Computed values

Q: What does r²SCAN+rVV10 give for barium titanium borate (BaTi(BO3)2) [P6_3/m]?
A: The shear modulus is 30 GPa and the Young's modulus of elasticity is 83 GPa.